{"formula": "Y2ScBiO6", "sg": "R3", "xc": "SevenNet-0 (machine-learned potential)", "compression modulus [GPa]": 135}
{"formula": "Mn1 Ta2 V1", "sg": "P2/m, monoclinic", "case": "-1% equibiaxial strain in (001)", "xc": "vdW-DF-cx", "atomic volume [Å³ per atom]": 14.8}
{"formula": "ordered ZrS₁.₂₅Se₀.₇₅", "case": "2D sheet, in-plane strain: +3.2%, biaxial", "xc": "DFT (PBEsol)", "mean nearest-neighbour (NN) spacing [angstrom]": 2.599, "thickness t measured between outermost atomic centres [angstrom]": 3.176, "shortest center-to-vertex distance in the S coordination polyhedron [angstrom]": 2.561, "d_max from S to its first coordination shell [angstrom]": 2.579}
{"formula": "ordered Ge₀.₃₇₅Si₀.₆₂₅", "sg": "P3m1, trigonal", "case": "-1.5% equibiaxial strain in (0001)", "xc": "PET-MAD-S 1.6 (machine-learned potential)", "atomic volume [Å³ per atom]": 20.6}